Computed values

compound, symmetry, system, functional, remark, substitutional energy [eV]
Bi2Fe4O9, "Pbam, No. 55", "P_O center (site 1 of 4), 1-in-18 replacement", r2SCAN+rVV10, not the ground state; doubtful: it includes the strain energy of another functional's geometry, 4.66
Ti3CrC4, R-3m, "Mo substituting for Ti (site 2 of 2), 1 in 12", PBEsol, "doubtful: the cells may differ in a second way, such as a distortion that only some of them made, so their differences needn't come from the stated change", 1.20
TlCdZrF7, Cmcm, "In substituting for Cd, 1 in 4", SOGGA11, doubtful: it includes the strain energy of another functional's geometry, 1.04
In2Ga4P5As, P3m1, "Pb substituting for Ga (site 2 of 4), 1 in 16", HSE06, doubtful: it includes the strain energy of another functional's geometry, 2.19
TiFeIrGa, "F-43m, No. 216", "Ru_Ir center, 1-in-8 replacement", r2SCAN, -, 0.53
RbGeFBr2, "P21/m, No. 11", "Bi_Ge center, 1-in-6 replacement", MACE-MPA-0 (machine-learned potential), -, 0.53
L12 TiPt3, Pm-3m, "Co substituting for Ti, 1 in 8", r2SCAN, doubtful, 2.51
CeH2P2O6, -, "Ta substituting for Ce in a sheet, 1 in 4", GAM, -, 0.34